Formula & Symmetry & Method & Enthalpy of formation [eV atom⁻¹] \\
\hline
Ti2HfSb & P4/mmm & DFT-LDA & -0.38 \\